HSE06 gives a rhombohedral Ca4Se3(10-11) slab (R-3m, rhombohedral) (10.6 Å thick) (remark: doubtful: the cells may differ in a second way, such as a distortion that only some of them made, so their differences needn't come from the stated change) a density of states within about 0.2 eV of the Fermi energy of 0.180 states/eV per atom.
GAM gives a cubic MgTiAuAg(110) slab (F-43m, cubic) (4.6 Å thick) a density of states within about 0.2 eV of the Fermi energy of 1.078 states/eV per atom.
optB88-vdW gives a monoclinic Ir3Zn7(010) slab (C2/m, monoclinic) (7.7 Å thick) a density of states within about 0.2 eV of the Fermi energy of 0.377 states/eV per atom.
r2SCAN predicts that tetragonal WFe2Al (P4/mmm, tetragonal) has a density of states within about 0.2 eV of the Fermi energy of 0.829 states/eV per atom and an average Fermi velocity of 2.835 10⁵ m/s.
HSE06 gives the (100) surface of Ir5Pt (Cmmm) (7.7 Å film) (remark: doubtful) a density of states within about 0.2 eV of the Fermi energy of 1.103 states/eV per atom.
r2SCAN predicts that a tetragonal LaIr4B4(001) slab (P4_2/n, tetragonal) (5.9 Å thick) has a density of states within about 0.2 eV of the Fermi energy of 0.421 states/eV per atom.
HSE06 predicts that a tetragonal Mg2Pd(100) slab (I4/mcm, tetragonal) (9.5 Å thick) has a density of states within about 0.2 eV of the Fermi energy of 0.350 states/eV per atom.
r²SCAN-L gives a monoclinic MgPt2Si2(100) slab (C2/m, monoclinic) (9.9 Å thick) a density of states within about 0.2 eV of the Fermi energy of 0.262 states/eV per atom.
PBEsol predicts that a tetragonal V5Cr4Ni(101) slab (P4/mmm, tetragonal) (5.7 Å thick) has a density of states within about 0.2 eV of the Fermi energy of 1.143 states/eV per atom.
rev-vdW-DF2 gives rhombohedral ScPd4Ga2Al (R-3m, rhombohedral) a density of states within about 0.2 eV of the Fermi energy of 0.422 states/eV per atom.
r2SCAN predicts that the (10-11) surface of YNi6Ge6 (P6/mmm) (11.5 Å film) has a density of states within about 0.2 eV of the Fermi energy of 0.615 states/eV per atom.
PBEsol predicts that a hexagonal VAl5(10-10) slab (P6_322, hexagonal) (4.2 Å thick) has a density of states within about 0.2 eV of the Fermi energy of 0.635 states/eV per atom and a largest on-site spin moment of 1.858 μ_B.